Computed values

## a Ga vacancy near the interface of SiO2 on the polar faces of Al0.25Ga0.75N, 5.8 Å into the Al0.25Ga0.75N from interface 1, the metal face, (0001), of Al0.25Ga0.75N against SiO2, at a site bonded to 4 N, Fermi level at the VBM of Al0.25Ga0.75N, against α-Ga
HISS results
remark: one site in one model; the defect moves or rebonds away from this site; includes a wider rearrangement of the stack; not converged with the cell's size; an unsure charge correction; a hybrid's energy for a metal is a doubtful reference; not checked against measurements
formation energy of the +3 charge state: 4.26 eV

## zinc-blende GeSi (space group F-43m), substitutional Ca on the Si site (Ca_Si), ordered structure, charge state -2, off-center Ca
r²SCAN + T-matrix results
remark: not checked against measurements; the real, disordered material conducts heat much less well
first (lowest) phonon-scattering resonance frequency, from phase shifts, whether sharp or broad: 1.8 THz

## attack of the HO2⁻ anion on the Si-N bond of the silicon nitride model cluster Si(NHSiH3)2(NH2)-NH2 in aqueous solution, cleaving it with the O-O bond of the anion preserved, 1 M etchant, 3 more waters treated explicitly, associative channel
ωB97M-V/SMD//B3LYP-D4 results
remark: this method missed its lab check
reactant complex (RC) electronic energy relative to infinitely separated reactants: -42.3 kJ/mol
relative electronic energy of TS1 (Si–O bond forming, separated reactants = 0): -26.9 kJ/mol
ΔE_elec of the first intermediate (adduct) vs. separated reactants: -46.0 kJ/mol
ΔE(TS2, H transfer) relative to separated reactants: -27.5 kJ/mol
Eel(INT2, adduct) − Eel(separated reactants): -61.0 kJ/mol
electronic energy of INT3 (adduct) relative to the separated reactants: -63.0 kJ/mol

## aqueous Si-Br hydrolysis on post-halogen-etch Si (Si(SiH3)3-Br cluster) with H3O⁺ as the acid, 1 M etchant, 2 more waters treated explicitly, associative channel
PBE0-D3(BJ)/SMD//B3LYP-D4 results
remark: this method missed its lab check; in ωB97M-V/SMD it lies below a neighboring minimum, so is no barrier from that side; probably too high, as the hydronium must stay beside the bond
relative Gibbs energy of TS1 (Si-O formation, 25 °C, separated reactants taken as zero): 50.3 kJ/mol

## antipolar orthorhombic (Pbca) ZrO2 with Lu on 6.25% of the cation sites and compensating vacancies on 1.56% of the O sites, clamped to the polar phase's (001) plane at -2% biaxial strain, in its own lowest orientation, one quasi-random Zr30Lu2O63 cell
r2SCAN meta-GGA results
remark: not checked against measurements
smallest pseudocubic lattice constant: 4.981 Å
intermediate pseudocubic lattice parameter: 5.183 Å
pseudocubic long-axis length: 5.287 Å

## Ge-for-Al substitution at the (211) twin boundary in θ-CuAl2, most compressed Al substitutional site, solute coverage 1/0.74 nm⁻²
r2SCAN meta-GGA results
remark: not checked against measurements
E_seg relative to a substitutional site in bulk CuAl2 (negative if bound): -0.02 eV

## bare C54-TiSi2(001), surface Ti atom (bonded to 8 Si, and to N of the adsorbate; 0.1 Å above the adsorbate-free surface's top heavy atom; one of 2 alike) beside intact adsorbed Ti(NMe2)4, coverage 0.64 per nm²
r²SCAN on r²SCAN+rVV10 geometries results
remark: the thin slab distorts; the surface is metastable, as it has a lower form; partly dissociated, with a bond stretched by over 18%
Bader effective charge of titanium in the ground state: 1.42 e
Bader atomic charge q(Ti) in the core-hole final state, hole charge counted: 1.01 e

## (101) surface of α-cristobalite SiO2 with 4.9 Q³ silanols/nm², band of the skeletal bend at CH bonded to two C and Ir (mixed with the antisymmetric Ir-C stretch of CH bonded to two C and Ir; the 2nd highest in wavenumber of 4 such; 2 modes per cell) at the reacting site after the step O-H* + Ir(MeCp)(chd) → O-Ir(chd)* + MeCpH (chd = 1,3-cyclohexadiene), A_cell = 1.6 nm²
r²SCAN+rVV10 results
remark: such values missed their lab check in r2SCAN+rVV10; the product may have lower forms; less sure, as it couples to atoms that were held
intensity-weighted average harmonic wavenumber: 620 cm⁻¹
harmonic frequency of the deuterated isotopologue (D replacing H): 572 cm⁻¹